With DFT (r2SCAN), we obtain for rhombohedral YCu$_4$ZnGa$_2$ [R$\bar{3}$m] a reflectance dip wavelength of 410 nm and a reflectivity at the dip of 42 %. Calculations on hexagonal SrYZn$_4$ [P6/mmm] with DFT (r2SCAN) yield a reflectance dip wavelength of 400 nm and a reflectivity at the dip of 38 %. With DFT (r2SCAN), we obtain for AgTi3S6 [R-3] a reflectance dip wavelength of 410 nm and a reflectivity at the dip of 24 %. With r2SCAN+rVV10, we obtain for tetragonal La$_5$SiTe$_4$ [I4/m] a reflectance dip wavelength of 620 nm and a reflectivity at the dip of 24 %. With DFT (r2SCAN), we obtain for cubic LaScGaAl [F$\bar{4}$3m] a reflectance dip wavelength of 480 nm and a reflectivity at the dip of 56 %. Calculations on tetragonal YZn$_4$ [I4/mmm] with DFT (r2SCAN) yield a reflectance dip wavelength of 490 nm and a reflectivity at the dip of 40 %. Calculations on rhombohedral CuTi$_3$S$_6$ [R$\bar{3}$] with DFT (r2SCAN) yield a reflectance dip wavelength of 420 nm and a reflectivity at the dip of 29 %. Calculations on monoclinic SrAu$_2$Sb$_2$ [P2$_1$/m] with r2SCAN+rVV10 yield a reflectance dip wavelength of 630 nm and a reflectivity at the dip of 46 %.